First-principles data

Crystal, Symmetry, System, expt., Theory, Remark, Heat of formation [eV per atom]
chalcopyrite CuAlS₂, I-42d, -, -, HSE06 hybrid DFT, doubtful: it includes the strain energy of another functional's geometry, -1.0
Mg2Ga2S2Se3, P-3m1, -, -, r²SCAN+D3(BJ), -, -1.2
Ti₈Co₅Ir₃, I4/mmm, -, -, r2SCAN meta-GGA, -, -0.7
Ti3Ni, Cmcm, -, -, r2SCAN meta-GGA, -, -0.2
Zr₂WCrMo₂, C2/m, -, -, r2SCAN meta-GGA, -, 0.0
alpha-Ga2O3, R-3c, -, "Ga2O3 (C2/m): formation enthalpy = -1080 kJ/mol, or -2.239 eV/atom (298 K)", HSE06 hybrid DFT, -, -1.9
Sc3NiPtCu3, P-62c, -, -, DFT (PBEsol), -, -0.5
NiSn4, P4/nbm, -, -, r2SCAN meta-GGA, doubtful: it relaxed to a cell whose proportions differ from the given one's by over 8%, 0.0
GaAl₃BAs₅, R3m, -, -, r2SCAN meta-GGA, -, -0.4
Cd₃Hg₂Se₃S₂, Cm, -, -, DFT (PBEsol), -, -0.4
Ni₁₈Al₄GaSi, I4/mmm, -, -, PET-OMat-S (machine-learned potential), -, -0.4
CoPtSe₄, P1, -, -, DFT (PBEsol), doubtful: it includes the strain energy of another functional's geometry, -0.3
Nb2MoSi2, P4/mbm, -, -, LAK, doubtful: it includes the strain energy of another functional's geometry, -0.6
Hf₂Ga₂Al, Fdd2, -, -, PET-OMAD-S (machine-learned potential), -, -0.5
MnS₅F, P1, "2D slab, layer count 1", -, rVV10, -, -0.5
BaSrZn2O4, Amm2, -, -, MS1, -, -2.1
ScCuGe, P-62m, -, -, HSE06 hybrid DFT, doubtful: it includes the strain energy of another functional's geometry, -0.7
delafossite CuGaO₂, R-3m, -, -, HSE06 hybrid DFT, doubtful: it includes the strain energy of another functional's geometry, -1.4
Y2RhAl8, P4/mmm, -, -, DFT (PBEsol), -, -0.6
TaNb₅, F-43m, -, -, r2SCAN meta-GGA, -, 0.1
AlNbO₄, P2/c, -, -, MACE-MPA-0+D3(BJ) (machine-learned potential), -, -2.9
Ru₄CoNi₃Al₈, I4/mmm, -, -, PET-OMat-S (machine-learned potential), -, -0.7
Ca₄Ru₄B₃C, I4mm, -, -, r2SCAN meta-GGA, -, -0.3
IrCoCu₂Al₆, P3m1, -, -, DFT (PBEsol), -, -0.5